DFT results

With r2SCAN, we obtain for orthorhombic Pd5Al3 (Pbam) a phonon energy at which the cumulative resistivity at 77 K reaches 50% of its total of 12 meV.